With DFT (r2SCAN), we obtain for Al5As4Sb(100) (I-4m2, No. 119) (t_film = 8.2 Å) an electron affinity χ of 4.22 eV.
Calculations on the (010) surface of SnGeSb2Te5 (Cm) (6.1 Å film) with DFT (PBE) yield an ionisation energy of 4.43 eV.
Calculations on lanthanum copper oxysulfide(11-20) (P-6m2, No. 187) (t_film = 8.0 Å) with hybrid DFT (HSE06) yield a theoretical bandgap of 2.80 eV. In experiments on bulk LaCuOS (tetragonal, P4/nmm), the optical gap is 3.14 eV (direct).
Calculations on a neutral Li vacancy in antifluorite Li2S (Fm-3m) (48-atom cell, S-rich) with PET-OMat-S (machine-learned potential) yield a formation enthalpy of 0.51 eV.
With PBE+D3(BJ), we obtain for the Ti(Ta) defect in 1T-tantalum(IV) selenide (P-3m1, No. 164) (biaxial ε_∥ = -3% on (0001), doping level 1/9) a unit-cell parameter a of 3.337 Å, a c-axis lattice parameter of 6.221 Å, an average bond length at the dopant site (6 nearest neighbors) of 2.531 Å and a lattice volume change on a per-atom basis of -0.526 %.
With SCAN, we obtain for Se substituting for S in ZrSiS (P4/nmm) (1 in 8) (remark: doubtful: it includes the strain energy of another functional's geometry) an energy of substitution of 0.71 eV.
Calculations on a two-dimensional (2D) nanosheet of SSeW (R3m, No. 160) (layer number N = 1) with PBE+D3(BJ) (remark: doubtful) yield an ionisation energy of 5.73 eV.
With r²SCAN+SOC, we obtain for Ge3Pb2Sn (I-4m2, No. 119) (remark: doubtful) a DOS near E_F (about ±0.4 eV) of 0.113 states/eV per atom.
Calculations on the Cl(O) defect in rutile ruthenium oxide (1/16 substitution) with DFT (PBEsol) yield a unit-cell parameter a of 4.535 Å, a c-axis lattice parameter of 3.118 Å, an average bond length at the dopant site (3 nearest neighbors) of 2.201 Å and a lattice volume change on a per-atom basis of 3.857 %.
Calculations on gadolinium orthovanadate(110) (I41/amd, No. 141) (t_film = 10.3 Å) with DFT (PBE) yield a nearest-neighbor distance averaged over all atoms of 1.823 Å, a slab thickness d between the centres of the outermost atoms of 9.673 Å and a shortest interatomic distance of 1.707 Å.
Calculations on a neutral O interstitial in CdMgS2 (P3m1) (36-atom cell) with r²SCAN+D4 yield a theoretical largest energy gap near the Fermi level of 2.547 eV and a theoretical energy gap between occupied and unoccupied states of 2.547 eV.
With PBE+D3(BJ), we obtain for Ga8Te4Se3S (P3m1) (remark: doubtful: the gap is so narrow that the bands may be inverted) a harmonic mean of the directional hole effective masses of 0.109 mₑ.
Calculations on a sheet of Sn2NBr (Pmn21) (1 layer) with PET-MAD-S 1.6+D3(BJ) (machine-learned potential) yield a formation enthalpy of -0.17 eV per atom.
Calculations on Si substituting for B in AlBSb2 (P-4m2) (1 in 8) with DFT (PBEsol) yield a unit-cell parameter a of 4.047 Å, a c-axis lattice parameter of 5.860 Å, an average bond length at the dopant site (4 nearest neighbors) of 2.656 Å and a lattice volume change on a per-atom basis of 2.816 %.
Calculations on Cd3SeTe2 (Cm, No. 8) with DFT (PBE) yield a unit-cell parameter a of 7.925 Å, a lattice parameter b of 13.76 Å and a c-axis lattice parameter of 4.584 Å.
Calculations on a (11-20) thin film of HfZr (thickness of about 8 Å, with substitution of the outermost Hf by Ga) with DFT (LDA) yield a DOS near E_F (about ±0.2 eV) of 1.368 states/eV per atom.
Calculations on AlGaN3Y(100) (P21, No. 4) (t_film = 15.3 Å) with HSE06@PBE yield an ionisation energy of 4.61 eV.
Calculations on CuGe2SrZn (I-4m2, No. 119) with DFT (PBEsol) yield a unit-cell parameter a of 4.216 Å, a c-axis lattice parameter of 10.47 Å, a crystallographic density D_x of 6.458 g/cc, a nearest-neighbor distance averaged over all atoms of 2.651 Å and a shortest interatomic distance of 2.505 Å.
With DFT (LDA), we obtain for dimolybdenum nitride(11-20) (R-3m, No. 166) (t_film = 4.4 Å) an E_vac − E_F of 4.34 eV. Measurements on Mo2N (phase not stated) find a work function of 5.33 eV.
Calculations on the neutral Cd(Te) defect in zinc-blende cadmium(II) telluride (F-43m, No. 216) (Te-rich limit, 32-atom supercell) with DFT (r2SCAN) (remark: doubtful) yield a formation enthalpy of 4.72 eV.
Calculations on Al3Ga3N5P (P1, No. 1) with DFT (PBEsol) yield a cell volume per atom of 12.2 Å³/atom.
With DFT (PBEsol), we obtain for Br substituting for S in Li2AgNbS4 (P-42m) (12.5% Br) a total magnetic moment per cell of 1 Bohr magnetons and a maximum atom-resolved spin moment of 0.431 Bohr magnetons.
With DFT (PBEsol), we obtain for the In(Zn) defect (next to 3 S and 1 Se) in SSeZn2 (R3m, No. 160) (1/14 substitution) (remark: doubtful) a total magnetic moment per cell of 0.924 Bohr magnetons.
Calculations on AlGa2InO6 (P-3m1, No. 164) with DFT (PBEsol) (remark: doubtful: it includes the strain energy of another functional's geometry) yield an enthalpy of mixing ΔH_mix from the P63/mmc end members InGaO3 and AlGaO3 of 22.47 meV atom⁻¹.